DFT results

With DFT-HSE06, we obtain for the point defect Pd_Hf in monoclinic HfO2 (charge +2, spin 1, about C1 symmetry, nucleus: O with 1 Pd at 2.00 Å and 2 Hf at 2.29 to 2.39 Å, with the most spin) a PAW-sphere p spin population of the atom of 0.707 electrons. Calculations on the Ga_Al–Y_Al center in alpha-Al2O3 (space group R-3c) (charge +1, spin 1/2, about C1 symmetry, nucleus: O with 2 Al at 1.86 to 1.94 Å, 1 Ga at 1.94 Å and 1 Y at 2.13 Å, 2.32 Å from the atom with the most spin) with DFT-HSE06 yield a PAW-sphere p spin population of the atom of 0.114 electrons.